Calculated properties

Compound, Symmetry, System, Functional, Result
intermetallic CaAu2In2, "I4/mmm, no. 139", -, MS2, density of states within about 0.2 eV of the Fermi energy 0.495 states/eV per atom
intermetallic TiRhAl2, "P4mm, no. 99", lattice fixed to that of TiAgAl2, DFT-HSE06, density of states within about 0.2 eV of the Fermi energy 0.406 states/eV per atom; mean carrier speed at the Fermi energy 5.146 10⁵ m/s
silver indium telluride AgInTe2, "R3m, no. 160", -, DFT-HSE06, density of states within about 0.2 eV of the Fermi energy 0.059 states/eV per atom
barium copper nickel germanide Ba2CuNiGe6, "Amm2, no. 38", at 4 gigapascals, DFT-PBEsol, density of states within about 0.2 eV of the Fermi energy 0.314 states/eV per atom
yttrium gold oxide Y2AuO2, "I4/mmm, no. 139", -, DFT-HSE06, density of states within about 0.2 eV of the Fermi energy 0.150 states/eV per atom
intermetallic MnRhPtGa, "F-43m, no. 216", -, AM05, density of states within about 0.2 eV of the Fermi energy 0.562 states/eV per atom; mean carrier speed at the Fermi energy 4.186 10⁵ m/s; spin polarization near EF -16.91 %; largest local magnetic moment (spin contribution) 3.667 Bohr magnetons
intermetallic Ag2Pt3Zn, "P4/mmm, no. 123", -, DFT-r2SCAN, density of states within about 0.2 eV of the Fermi energy 0.368 states/eV per atom
intermetallic Pd5Ni, "P4/mmm, no. 123", -, r2SCAN+SOC, density of states within about 0.2 eV of the Fermi energy 1.138 states/eV per atom; largest local magnetic moment (spin contribution) 1.036 Bohr magnetons; magnitude of the largest atomic orbital magnetic moment 0.070 Bohr magnetons
SrMo2Si2C, "P4/mmm, no. 123", under +3.6% shear between [100] and [001], vdW-DF3-opt1, density of states within about 0.2 eV of the Fermi energy 0.483 states/eV per atom
Au2Cu3, I4/mmm, -, WC, density of states within about 0.2 eV of the Fermi energy 0.297 states/eV per atom
Pt5SiAs, "P4/mmm, no. 123", lattice fixed to that of Ni5SiAs, DFT-r2SCAN, density of states within about 0.2 eV of the Fermi energy 0.326 states/eV per atom
ZrVC, P21/m, on the lattice of NbVC, GAM, density of states within about 0.2 eV of the Fermi energy 0.769 states/eV per atom